Computed values

When HfZn3AlGa2 (C2/m, #12) is calculated with PBEsol, the electronic DOS in a window of about ±0.4 eV centered on the Fermi energy is 0.301 states/eV per atom, the Voigt–Reuss–Hill shear modulus is 52.59 GPa, the isotropic Young's modulus in the Voigt–Reuss–Hill (VRH) scheme is 131.8 GPa, the highest phonon frequency at q = 0 for the cell used in the calculation is 338.2 cm⁻¹, the mixing enthalpy with respect to R-3m HfZn3Ga3 and R-3m HfZn3Al3 is -4.329 meV per atom and the isotropic Poisson ratio (VRH) is 0.253.

We ran optPBE-vdW on a neutral Co vacancy defect (Vac_Co) in CaCoMnGe2 (I-4m2, #119) (vs. pure elements, 25 atoms/cell) (remark: doubtful: it includes the strain energy of another functional's geometry) and found that its defect formation enthalpy ΔHf is 1.27 eV.

When a neutral As vacancy defect (Vac_As) in Al4PAsSb2 (Amm2, #38) (vs. pure elements, 48 atoms/cell) is calculated with HSE06 (remark: doubtful: it includes the strain energy of another functional's geometry), the defect formation enthalpy ΔHf is 4.28 eV.

We ran G0W0+BSE on a nanosheet of PtSe2Br2 (C2/m, #12) (thickness 1 layer) and found that its lowest direct exciton binding energy is 0.452 eV and its photon energy of the first optically allowed exciton resonance is 1.814 eV.